First-principles data

RhH(PF3)4(g) + 9/2 O3(g) → Rh(s) + 4 POF3(g) + 9/2 O2(g) + 1/2 H2O(g) by optB88-vdW//rev-vdW-DF2 (remark: this method missed its lab check, putting depositions too far uphill) => electronic reaction energy ΔEr -16.54 eV, reaction Gibbs energy at 200 °C with all gaseous species at partial pressures of 1 bar -18.66 eV, reaction Gibbs energy at 300 °C with all gaseous species at partial pressures of 1 bar -19.12 eV, reaction Gibbs energy at 400 °C with all gaseous species at partial pressures of 1 bar -19.56 eV
the gas-phase silylation InF3 + SiH2Cl2 → In(SiHCl2)F2 + HF by transition-state theory with Eckart tunneling on ωB97M-V//ωB97X-D3(BJ) (remark: not checked against measurements) => log10(k∞/cm³ molecule⁻¹ s⁻¹) at 100 °C -26.5, log10(k∞/cm³ molecule⁻¹ s⁻¹) at 200 °C -23.8, log10(k∞/cm³ molecule⁻¹ s⁻¹) at 300 °C -22.1, log10(k∞/cm³ molecule⁻¹ s⁻¹) at 400 °C -20.8
hydroxylated α-Al2O3(0001) with a bridging OH density of 15.3 nm⁻², band of the Al-O stretch of OH bonded to two Al (mixed with the bend of OH bonded to two Al; 2 modes per cell) at the reacting site before the step O-H* + O-Hf(OH)3* → (O)2Hf(OH)2* + H2O (earlier: HfCl4 binds at O-H and loses Cl as HCl, then H2O replaces the grafted group's Cl with OH, releasing HCl (three times)), supercell cross-section 1.4 nm² by GGA-PBEsol (remark: not checked against measurements; less sure, as it couples to atoms that were held) => IR band intensity per simulation cell (electric field along the surface normal) 1.2 km/mol
the reaction SiH2I2* → SiH2I* + I* on Ni/Si-terminated NiSi(111) precovered with 2.6 PF3 per nm², 1.16 nm² cell by harmonic transition-state theory on optB88-vdW//rev-vdW-DF2 (remark: the same calculation in rev-vdW-DF2 missed its lab check on clean surfaces' barriers; the layer rearranges into a higher form than its reference, and a lower one may exist; any barrier to entering the layer is left out) => log₁₀ of the reaction probability per gas-surface collision at 300 °C, without blocking by the layer -3.5
monoclinic HfO2 (space group P21/c), Sr on Hf's site next to a vacancy of O, in its lowest form at each charge by HSE (remark: not checked against measurements) => E(0/-1) - E_VBM 4.36 eV, pressure coefficient of the (0/-1) transition level relative to the valence band maximum -2 meV/GPa, pressure coefficient of EC − ε(0/-1) 2 meV/GPa
ligand-loss step (cyclo[C(CH2CH2)CHCHCHCH])Ir(COD)(ad) → cyclo[C(CH2CH2)CHCHCHCH](ad) + Ir(COD)(ad) on the (100) facet of Ir, cod: 1,5-cyclooctadiene by rev-vdW-DF2 (remark: this method missed its lab check; an adsorbate's ring lies on the surface, and has nearly left its metal; close to its periodic image, so may depend on the cell's size; the barrier may be far too high, as the path may not begin at the reactant's lowest pose; no saddle, as the path falls straight to the products) => maximum energy along the proposed reaction path, relative to the adsorbed reactant 0.57 eV
F-terminated β-Ga2O3(010) (11.6 F/nm²), ligand transfer F* + GaCl3 → Cl* + GaFCl2, which hands Cl to a top Ga atom (originally bonded to 3 F and 2 O), 1.37 nm^2 surface supercell by HSE06-D3(BJ)//r2SCAN+rVV10 (remark: not checked against measurements; the ligand ends on another atom; the surface is metastable, as it has a lower form) => ΔEr from the lowest-energy bound state found to the separated products 2.01 eV
amorphous mixed oxide of indium, gallium and zinc in the atomic proportions 5:1:6, O atom (bonded to 2 In and 2 Zn; 3.03 Å from the defect) at an O vacancy (charge 0; the missing O was bonded to 4 Zn; nearest metals Zn at 1.6 Å, Zn at 1.6 Å, Zn at 1.7 Å, Zn at 2.1 Å and Ga at 3.5 Å) by HSE06 on r2SCAN geometries (remark: such values missed their lab check; a learned potential made the glass; the sign means little, as η is near 1) => C_Q(¹⁷O) 1.43 MHz